[r2SCAN meta-GGA] KSr2NbO5 [Immm]: minimum Nb–O interatomic distance = 2.00 Å, minimum Sr–O interatomic distance = 2.45 Å, minimum K–O interatomic distance = 3.04 Å
[r2SCAN meta-GGA] HfZrNi2Cu2In2 [P-4m2]: minimum Cu–In interatomic distance = 2.71 Å, minimum Hf–Cu interatomic distance = 2.71 Å, minimum Hf–Ni interatomic distance = 2.71 Å, minimum Ni–In interatomic distance = 2.71 Å, minimum Zr–Ni interatomic distance = 2.74 Å
[r2SCAN meta-GGA] Ca3Pt7Zn2 [R-3m]: minimum Pt–Zn interatomic distance = 2.56 Å, minimum Pt–Pt interatomic distance = 2.70 Å, minimum Ca–Pt interatomic distance = 3.13 Å, minimum Ca–Zn interatomic distance = 3.15 Å
[r2SCAN+rVV10] C19H12INO [P21]: minimum C–H interatomic distance = 1.08 Å, minimum O–N interatomic distance = 1.29 Å, minimum C–N interatomic distance = 1.35 Å, minimum C–C interatomic distance = 1.36 Å, minimum C–I interatomic distance = 2.10 Å
[r2SCAN meta-GGA] Ti3GaN [Cmcm]: minimum Ti–N interatomic distance = 2.07 Å, minimum Ti–Ga interatomic distance = 2.67 Å
[r2SCAN+U] K3Co2PaO6 [C2/m]: minimum Co–O interatomic distance = 2.18 Å, minimum Pa–O interatomic distance = 2.19 Å, minimum K–O interatomic distance = 2.65 Å
[r2SCAN meta-GGA] Zr3Cu4Ga2 [C2/m]: minimum Cu–Ga interatomic distance = 2.43 Å, minimum Zr–Cu interatomic distance = 2.72 Å
[r2SCAN meta-GGA] La3YSn2 [Ibam]: minimum Y–Sn interatomic distance = 3.28 Å, minimum La–Sn interatomic distance = 3.36 Å
[r2SCAN meta-GGA] Ca5YPt6 [Cmmm]: minimum Y–Pt interatomic distance = 2.93 Å, minimum Ca–Pt interatomic distance = 2.95 Å
[r2SCAN meta-GGA] Li3CuCl6 [Cmc21]: minimum Cu–Cl interatomic distance = 2.15 Å, minimum Li–Cl interatomic distance = 2.42 Å
[r2SCAN+rVV10] Sr2ZnBiAs [P21/m]: minimum Zn–As interatomic distance = 2.34 Å, minimum Zn–Bi interatomic distance = 2.74 Å, minimum Sr–As interatomic distance = 2.99 Å
[r2SCAN meta-GGA] PtAl3 [Cmcm]: minimum Pt–Al interatomic distance = 2.53 Å
[r2SCAN meta-GGA] Au4PbP10 [R3m]: minimum P–P interatomic distance = 2.19 Å, minimum Au–P interatomic distance = 2.37 Å, minimum Pb–P interatomic distance = 2.92 Å
[r2SCAN meta-GGA] Hf5Si3N [P63/mcm]: minimum Hf–N interatomic distance = 2.30 Å, minimum Hf–Si interatomic distance = 2.74 Å
[r2SCAN+rVV10] Cs2KGeBr5 [Cmc21]: minimum Ge–Br interatomic distance = 2.50 Å, minimum K–Br interatomic distance = 3.21 Å, minimum Cs–Br interatomic distance = 3.52 Å
[r2SCAN meta-GGA] Sc2O2Te [I4/mmm]: minimum Sc–O interatomic distance = 2.09 Å, minimum Sc–Te interatomic distance = 3.28 Å
[r2SCAN meta-GGA] LaNi2Si [R-3m]: minimum Ni–Si interatomic distance = 2.35 Å, minimum La–Ni interatomic distance = 2.99 Å
[r2SCAN+rVV10] In3SbTe2 [I4/mmm]: minimum In–Sb interatomic distance = 2.98 Å, minimum In–Te interatomic distance = 3.07 Å
[r2SCAN+rVV10] DL-alanine (C3H7NO2): minimum H–N interatomic distance = 1.03 Å, minimum C–H interatomic distance = 1.09 Å, minimum C–O interatomic distance = 1.25 Å
[r2SCAN meta-GGA] Cs3NaW2O8 [P-3m1]: minimum W–O interatomic distance = 1.77 Å, minimum Na–O interatomic distance = 2.53 Å, minimum Cs–O interatomic distance = 2.90 Å
[r2SCAN meta-GGA] SrGaO2Cl [C2/m]: minimum Ga–O interatomic distance = 1.87 Å, minimum Sr–O interatomic distance = 2.42 Å, minimum Sr–Cl interatomic distance = 2.97 Å
[r2SCAN+U+rVV10] KNa2VBr6 [R3]: minimum V–Br interatomic distance = 2.57 Å, minimum Na–Br interatomic distance = 2.85 Å, minimum K–Br interatomic distance = 3.11 Å
[r2SCAN+U] K2MnF6 [P63mc]: minimum Mn–F interatomic distance = 1.81 Å, minimum K–F interatomic distance = 2.81 Å
[r2SCAN+rVV10] Tl2PbCu2Br6 [C2/m]: minimum Cu–Br interatomic distance = 2.34 Å, minimum Pb–Br interatomic distance = 2.98 Å, minimum Tl–Br interatomic distance = 3.30 Å
[r2SCAN meta-GGA] LaPdSi2 [Cmcm]: minimum Pd–Si interatomic distance = 2.44 Å, minimum Si–Si interatomic distance = 2.45 Å, minimum La–Si interatomic distance = 3.25 Å
[r2SCAN meta-GGA] rubidium ditungstate [P21/c]: minimum W–O interatomic distance = 1.77 Å, minimum Rb–O interatomic distance = 2.79 Å
[r2SCAN meta-GGA] ScMgHf2 [P4mm]: minimum Hf–Hf interatomic distance = 3.09 Å, minimum Mg–Mg interatomic distance = 3.17 Å, minimum Sc–Sc interatomic distance = 3.17 Å
[r2SCAN+U] Na4NiF6 [R-3c]: minimum Ni–F interatomic distance = 1.99 Å, minimum Na–F interatomic distance = 2.27 Å
[r2SCAN meta-GGA] Mg2RhCu2 [R-3m]: minimum Cu–Cu interatomic distance = 2.55 Å, minimum Mg–Rh interatomic distance = 2.60 Å
[r2SCAN meta-GGA] Ra3Rh2H12 [P-3m1]: minimum Rh–H interatomic distance = 1.64 Å, minimum Ra–H interatomic distance = 2.83 Å
[r2SCAN meta-GGA] Sr3Pd4Al7 [C2/m]: minimum Pd–Al interatomic distance = 2.48 Å, minimum Sr–Pd interatomic distance = 3.11 Å
[r2SCAN meta-GGA] Ta2Be [I4/mcm]: minimum Be–Be interatomic distance = 2.45 Å, minimum Ta–Be interatomic distance = 2.57 Å